First-principles data

S substituting for one Ir atom 4.6 Å beneath the stepped Ir(211) surface by BEEF-vdW on rescaled rev-vdW-DF2 geometries (remark: the same calculation in rev-vdW-DF2 missed its lab check on pure metals) → substitution energy ΔE_sub (S reservoir: H2S gas minus H2, Ir reservoir: solid Ir) 2.57 eV
Sn substituting for one Rh atom 4.5 Å beneath the stepped Rh(211) surface by RPBE on rescaled rev-vdW-DF2 geometries (remark: the same calculation in rev-vdW-DF2 missed its lab check on pure metals) → substitution energy referenced to solid α-Sn and solid Rh -0.35 eV
single Mg_Si defect 2.5 Å beneath the Si-terminated t-MoSi2(112) surface by rev-vdW-DF2 (remark: this method missed its lab check on pure metals) → formation energy of substitutional Mg on the Si site (referenced to the elemental solids) 1.36 eV, solute segregation energy (zero at the corresponding site 4.4 Å deep, negative where this site is more stable) -0.03 eV
I_Ru defect 4.2 Å below the Ru(0001) surface by RPBE on rescaled rev-vdW-DF2 geometries (remark: the same calculation in rev-vdW-DF2 missed its lab check on pure metals) → substitutional formation energy E_f (μ_I from gaseous HI minus 1/2 H2, μ_Ru from bulk solid Ru) 4.18 eV